r²SCAN gives Au on Si's site next to B on Si's site in diamond cubic Si (Fd-3m) (net spin 1 μB at charge +1 and 2 μB at charge 0) (remark: the spin is unsure) a configuration-coordinate difference ΔQ between the q = +1 and q = 0 equilibrium geometries of 0.90 amu^½ Å and a largest atomic displacement between the +1 and 0 charge states of 0.05 Å. HSE06 gives a pair made of Cl on the C site and vanadium on the Si site in 4H-SiC (on the quasi-cubic site of C and the quasi-cubic site of Si, net spin 3 μB at charge +1 and 2 μB at charge 0) (remark: the spin is unsure; depends on the cell's size) a configuration-coordinate difference ΔQ between the q = +1 and q = 0 equilibrium geometries of 1.04 amu^½ Å and a largest atomic displacement between the +1 and 0 charge states of 0.14 Å. DD-r²SCAN predicts that the Zn-H pair (Zn_Al–H_i) in wurtzite AlN (net spin 0 μB at charge 0 and 1 μB at charge -1, in a metastable form at charge 0) (remark: one charge is never the lowest (negative U)) has a configuration-coordinate difference ΔQ between the q = 0 and q = -1 equilibrium geometries of 4.84 amu^½ Å and a largest atomic displacement between the 0 and -1 charge states of 1.63 Å. r²SCAN predicts that In on Ga's site next to interstitial H in wurtzite GaN (P63mc) (net spin 1 μB at charge 0 and 0 μB at charge -1, in a metastable form at charge 0) (remark: one charge is never the lowest (negative U); the pair isn't bound at some charges) has a configuration-coordinate difference ΔQ between the q = 0 and q = -1 equilibrium geometries of 1.98 amu^½ Å and a largest atomic displacement between the 0 and -1 charge states of 0.19 Å.